Computed values

1. monoclinic zirconium dioxide, (Y(Zr)–N(O)) defect complex, minimum-energy configuration at every charge state: r2SCAN (remark: not checked against measurements) Ω_rel for q = +1 with E_F at the valence-band maximum 9.9 Å^3, relaxation volume ΔV_rel of the +1 charge state, Fermi energy at the conduction band edge 10.0 Å^3
2. 4H-silicon carbide, (Sc(Si)–Al(Si)) defect complex, minimum-energy configuration at every charge state: r2SCAN (remark: the pair may not be bound; not checked against measurements) Ω_rel for q = -2 with E_F at the valence-band maximum 13.7 Å^3, relaxation volume ΔV_rel of the -2 charge state, Fermi energy at the conduction band edge 13.0 Å^3, change in formation energy per unit tensile biaxial strain in the (001) plane for charge state -2 with the Fermi level at the valence band maximum -345 meV/%, strain sensitivity of the defect formation energy under [100] uniaxial tensile stress, signed minimum over orientations (q = -2, Fermi level at VBM) -139 meV/%, upper limit over orientations of the formation energy vs. tensile strain slope, uniaxial stress along [100], charge -2, Fermi energy at the valence band edge -137 meV/%
3. zinc-blende gallium(III) phosphide, Sb(i) center, most stable configuration on the diffusion path: HSE06 (remark: a rival form or path lies close; not checked against measurements) Ω_rel for q = +1 with E_F at the valence-band maximum 36.3 Å^3, relaxation volume ΔV_rel of the +1 charge state, Fermi energy at the conduction band edge 33.1 Å^3
4. TaN [P-6m2], Ar trapped at a vacancy of Ta, Ar next to 6 N and 8 Ta: r2SCAN (remark: rough, from a coarse k-mesh) trace of the relaxation volume tensor 5.9 Å^3